Computed values

## CaFeV(P$_{2}$O$_{7}$)$_{2}$ (space group #1)
r²SCAN+U results
remark: Some of its fitted couplings may be false, so none of these values can be relied on
Curie-Weiss temperature θ$_{CW}$: -11 K

## ScTa4S8 (space group P63/mmc)
DFT (r2SCAN) results
reflection dip wavelength λ$_{dip}$: 540 nm
R at the reflectance dip: 31 %

## MgRuSi$_{2}$ (space group #63), Ru-99 Moessbauer spectrometry
DFT (r2SCAN) results
isomer shift (IS) at the Ru site relative to Ru metal: -0.28 mm/s
Ru quadrupole interaction eQV_zz: 0.75 mm/s
EFG V$_{zz}$ (Ru): 9.63 ×10²¹ V/m²
EFG asymmetry parameter η at the Ru site: 0.09

## Cu$_{3}$NbSe$_{3}$S (space group #160)
r²SCAN shifted to the HSE06 gap results
real part of the refractive index at 589 nm with the electric field perpendicular to c: 2.94
refractive index n$_{c}$ at 589 nm: 2.89

## ZrAgAl (space group #63)
DFT (r2SCAN) results
EFG V$_{zz}$ (Zr): -8.86 ×10²¹ V/m²
EFG asymmetry parameter η at the Zr site: 0.08
Zr NQCC (absolute value): 37.7 MHz
max. NQR freq. (Zr): 11.3 MHz
EFG V$_{zz}$ (Ag): -3.97 ×10²¹ V/m²
EFG asymmetry parameter η at the Ag site: 0.77

## Sc$_{6}$As$_{3}$TeS$_{2}$ (space group #12)
DFT (r2SCAN) results
unscreened free-electron (Drude) plasma energy: 3.79 eV
smallest eigenvalue of the unscreened plasma frequency tensor: 3.16 eV
ħω of the lowest plasmon: 17.92 eV
total solar absorptance of an opaque surface: 58 %
visible light transmittance of a 10 nm film: 51 %
width of the hyperbolic region: 0.00 eV

## SrCu$_{3}$Se$_{3}$ (space group #148)
DFT (r2SCAN) results
DOS at the Fermi level: 0.57 per eV per atom

## Ni5Zn (space group Cmmm)
DFT (r2SCAN) results
mean atomic volume: 11 Å³/atom